Computed values

| formula | space group | case | method | remark | formation energy E_f [eV] |
|---|---|---|---|---|---|
| Al2PAs | C2 | neutral As-on-Al antisite (next to 1 As and 3 P), 36-atom cell, from the pure elements | DFT-r2SCAN | - | 2.97 |
| tetragonal palladium selenide (Pd5Se8) | I-4m2 | Se_{i}⁰ center, 26-atom host supercell, Pd-rich regime | DFT-r2SCAN | - | 1.10 |
| orthorhombic P (elemental phosphorus) | Amm2 | H_{i}⁰ center, pure-element reservoirs, 24-atom supercell | SevenNet-l3i5+D3(BJ) (machine-learned potential) | doubtful: it relaxed to a cell whose proportions differ from the given one's by over 8% | -0.08 |
| orthorhombic strontium magnesium titanium oxide (SrMg2Ti2O7) | Imm2 | V_{O}⁰ center (next to 1 Mg and 2 Ti), pure-element reservoirs, 24-atom supercell | DFT-PBEsol | - | 5.64 |
| orthorhombic ordered W0.25Mo0.75STe | Pmm2 | V_{Mo}⁰ center (next to 2 S), pure-element reservoirs, 24-atom supercell | DFT (LDA) | doubtful: it includes the strain energy of another functional's geometry | 4.13 |
| monoclinic Mo3S3SeTe2 | Cm | Te_{S}⁰ center (site 2 of 2), pure-element reservoirs, 36-atom supercell | PET-MAD-S 1.6+D3(BJ) (machine-learned potential) | - | 1.45 |
| RbLiSiF6 | P312 | neutral O interstitial, 27-atom cell, from the pure elements | DFT (LDA) | doubtful: it includes the strain energy of another functional's geometry | 2.04 |
| trigonal CNSi2Ti4 | P-3m1 | N_{C}⁰ center, pure-element reservoirs, 32-atom supercell | r2SCAN+D3(BJ) | - | -2.03 |